Calculated properties

DFT (r2SCAN) gives GdSb₂Y [R3̄m, #166] a net moment of 1.75 μB per atom. PET-OMat-S (machine-learned potential) predicts that NaFeO₂ (sodium ferrite) [C2/m, #12] (biaxial ε_∥ = +1.5%, (001) plane) has an energy relative to the unstrained cell of 4.657 meV/atom and a mean in-plane stress, positive in tension of 4.422 GPa. DFT (PBEsol) gives AsIn₂Sb [P3m1, #156] a lattice constant a of 4.449 Å, a lattice constant c of 7.327 Å, a density of 5.637 g/cm³ and a mean distance to the nearest neighbour of 2.689 Å. DFT (r2SCAN) predicts that NaO₅PV [C2/c, #15] (spin-restricted) has a lattice constant a of 6.523 Å, a lattice constant b of 8.446 Å, a lattice constant c of 6.891 Å, a density of 3.560 g/cm³ and a mean distance to the nearest neighbour of 1.693 Å. TPSS gives H₃LuO₃ [P6₃, #173] (biaxial ε_∥ = +3%, (112̄0) plane) (remark: doubtful: the cell may not be fully relaxed) a calculated band gap of 3.98 eV. DFT (LDA) predicts that In₂O₆SiZn [I4/m, #87] has an energy of formation of -1.98 eV per atom. DFT (PBE) gives a two-dimensional (2D) nanosheet of BrISn a mean electron mass of 0.29 electron masses. DFT (LDA) gives a sheet of WMoS2Se2 (+1.5% biaxial strain in its plane) a calculated band gap of 1.29 eV. PBE+U predicts that NaCoMo2O8 [P-1] has a largest spin moment on one atom of 3.120 μB. PET-OMat-S+D3(BJ) (machine-learned potential) predicts that a two-dimensional (2D) nanosheet of Hf₂S₃Se (uniaxial strain of +1.5% in the sheet plane, transverse to the shortest primitive vector) has a lowest optical phonon at the zone centre (negative if imaginary) of 48.24 cm⁻¹. GFN1-xTB (tight binding) gives BN (boron nitride) [Fmm2, #42] (biaxial ε_∥ = +0.75%, (010) plane) a lowest optical phonon at the zone centre (negative if imaginary) of 643.0 cm⁻¹. PBEsol+D3(BJ)-ATM gives Ca₂H₃O₆P [P6̄2m, #189] (remark: doubtful: it includes the strain energy of another functional's geometry) an energy of formation of -2.06 eV per atom. DFT (PBE) gives GaInN₃Y [C2/m, #12] a mean electron mass of 0.11 electron masses. DFT (PBEsol) predicts that Sc3AlO6 [Pm] has a mean distance from the Sc site to its first shell of neighbours of 2.080 Å. DFT (PBE) predicts that Fe3Co5 [Pmm2] (-0.75% uniaxial strain along [001]) has a net moment of 2.10 μB per atom. DFT (PBE) predicts that AgAuPd₂ [Fm3̄m, #225] (remark: doubtful) has a density of states within about 0.2 eV of the Fermi level of 0.525 states/eV per atom and a mean Fermi velocity of 3.656 10⁵ m/s. DFT (r2SCAN) gives Pd3Ni3GeSi2 [P-6] (+1.6% biaxial strain in the (0001) plane) a density of states within about 0.2 eV of the Fermi level of 0.229 states/eV per atom. DFT (PBE) gives Cd2PI [P3m1] a volume of 33.9 Å³ per atom. Experiment gives NaOH (orthorhombic, Cmcm) a refractive index of 1.47 (at 589 nm, middle principal value). DFT (LDA) predicts that NaOH (caustic soda) [P2₁/m, #11] has a mean electronic relative permittivity of 2.501 and a long-wavelength refractive index (mean over directions) of 1.581. GFN1-xTB (tight binding) predicts that B₅InN₄P₂ [Amm2, #38] (remark: without LO-TO splitting) has a top optical phonon of 1440 cm⁻¹. AM05 gives GeNi₄Sn [P6̄m2, #187] a density of states within about 0.2 eV of the Fermi level of 0.630 states/eV per atom. DFT (PBEsol) predicts that a two-dimensional (2D) nanosheet of Bi₂GeTe₄ has an ionization potential of 5.17 eV. DFT (PBEsol) gives Ba₂O₆TiZr [Pmm2, #25] (pressure: 9 GPa) a lattice constant a of 4.039 Å, a lattice constant b of 7.993 Å, a lattice constant c of 4.068 Å, a density of 6.446 g/cm³, a mean distance to the nearest neighbour of 2.117 Å and a shortest distance from Ba to its first shell of neighbours of 2.778 Å. PW91 gives α-cristobalite-like carbon dioxide a calculated smallest direct gap of 6.808 eV.